DFT results

1. Cs2HOCl, (010) film, about 9 Å thick (on the ordered crystal's own axes), with Rb for the outermost Cs: r²SCAN ionization energy 4.88 eV
2. TiV3O8 [Immm, No. 71]: PBEsol volume 9.8 Å³/atom